{"compound": "monoclinic hafnia", "space_group": "P21/c, No. 14", "system": "interstitial Cu adjacent to Si on the Hf site (Cu_i–Si_Hf), charge +2, spin 1/2, about C1 symmetry, nucleus: O with 1 Si at 1.84 Å, 1 Cu at 1.91 Å and 2 Hf at 2.40 to 2.42 Å, 1.91 Å from the atom with the most spin", "method": "HSE06", "l = 1 component of the spin population in the atom's PAW sphere [electrons]": 0.082}